DFT results

compound & symmetry & system & method & remark & result \\
\hline
rhombohedral BaRhCu2 & R3m & neutral rhodium antisite on the copper site (RhCu) (site 2 of 2), cell size N_atoms = 32 & r2SCAN+SOC & doubtful: the average over energy may be far from the value at the Fermi level itself, and can even change the other way & DOS within ~0.4 eV of EF 0.548 states/eV per atom \\
Sc3HfCu2 & P4/mmm & neutral Sc-on-Hf antisite, 24-atom cell & hybrid DFT (HSE06) & - & DOS within ~0.4 eV of EF 0.731 states/eV per atom \\
tetragonal Sr2CoMoO6 & I4/m & lanthanum on the strontium site (LaSr), 1 out of 6 & DFT (r2SCAN) & not the ground state & DOS within ~0.4 eV of EF 0.201 states/eV per atom; spin polarization near EF -72.37 %; total magnetization of the cell 8 μB; largest atomic spin magnetic moment 2.581 μB \\
hexagonal Nb4ZnAlC2 & P-6m2 & neutral zinc antisite on the carbon site (ZnC), cell size N_atoms = 32 & MS1 & - & DOS within ~0.4 eV of EF 0.435 states/eV per atom \\
Nb5Mo4Al & P4/mmm & neutral Nb-on-Mo antisite (8-fold site), 40-atom cell & hybrid DFT (HSE06) & - & DOS within ~0.4 eV of EF 0.512 states/eV per atom \\
tetragonal CrRh2Sn & P4/mmm & - & DFT (LDA) & - & DOS within ~0.4 eV of EF 0.844 states/eV per atom; spin polarization near EF 54.70 %; largest atomic spin magnetic moment 3.022 μB \\
trigonal YNb3Fe8 & P3m1 & neutral missing niobium atom (VNb) (next to 12 Fe, 1 Nb and 3 Y), cell size N_atoms = 36 & DFT (r2SCAN) & - & DOS within ~0.4 eV of EF 0.865 states/eV per atom; spin polarization near EF -1.74 %; total magnetization of the cell 47.01 μB; largest atomic spin magnetic moment 2.616 μB \\
rhombohedral Mg3Ag2Al7 & R-3m & - & DFT (r2SCAN) & - & DOS within ~0.4 eV of EF 0.316 states/eV per atom \\